DFT results

HSE06 on r²SCAN+rVV10 geometries gives layered hexagonal phase of GaN containing zinc at 8.33% and hafnium at 8.33% of the cation sites, constrained to stay flat (in-plane lattice fixed to that of wurtzite (0001) at +2% biaxial strain, one Ga₄₀Zn₄Hf₄N₄₈ special quasirandom structure) (remark: not checked against measurements) an energy above the wurtzite film of 368.2 meV per formula unit.

PBEsol ΔSCF on r²SCAN+rVV10 geometries predicts that a C atom (in CO2; bonded to 2 O, and to N of the surface) of reacted CO2 (turned into CH2NO2 (with NH2 from the slab, on Hf)) on HfO₂(001) (monoclinic, aminated, 3.8 bridging NH₂ + 3.8 bridging OH per nm²) (surface coverage 0.95 nm⁻²) (remark: not checked against measurements; the surface is metastable, as it has a lower form; other products may be lower; less sure, as electrons probably drifted into a level that the hole pulls down) has a ΔBE(C 1s) vs. gas-phase CO₂ (reference C bonded to 2 O) of -3.36 eV.